Computed values

Nb6O12I7 (C2/m) | r2SCAN meta-GGA | magnetization M: 0.00 μ_B/atom
BaFe2P4 (I4/mmm) | r2SCAN meta-GGA | volume per atom: 17.8 A^3/atom
GaLiS$_2$ (#26) | vdW-DF3-opt2 | magnetization M: 0.00 μ_B/atom
Ra2PbSn2S5 (P-1) | r2SCAN+rVV10 (remark: the crystal is unstable) | energy change ΔE on losing sulfur as a solid: 1.20 eV per S atom
SnZr$_4$HfSb$_3$ (#12) | r2SCAN meta-GGA | volume per atom: 22.1 A^3/atom
FeMnLu$_2$O$_6$ (#14) | r2SCAN+U (remark: the magnetic order is undecided) | magnetization M: 0.00 μ_B/atom
SnIBr (#62), start: r²SCAN | G₀W₀@r2SCAN | smallest direct quasiparticle gap from G0W0 on top of r2SCAN: 3.50 eV | direct QP gap minus fundamental QP gap (G_0W_0 from r2SCAN): 0.03 eV
Cs3Sr2Cl7 (I4/mmm) | r2SCAN0 | computed min. direct gap: 7.44 eV | mass density: 3.00 g/cc | energy relative to competing phases: 13 meV atom⁻¹
Sn$_2$PtFeTa$_2$ (#160) | r2SCAN meta-GGA | volume per atom: 18.8 A^3/atom
SrSiAs2 (I-42d) | r2SCAN+rVV10 | shear modulus G: 23.1 GPa | E: 60.4 GPa
half-Heusler RhMnSb | r2SCAN+rVV10 (remark: the magnetic order is undecided) | magnetization M: 1.22 μ_B/atom; vs experimental value: saturation moment per atom = 1.21 μB (C1_b half-Heusler)
Li5CoN3 (C2/m) | r2SCAN meta-GGA | mass density: 2.79 g/cc | energy relative to competing phases: -21 meV atom⁻¹ | cohesive energy (E$_{coh}$): 3.42 eV per atom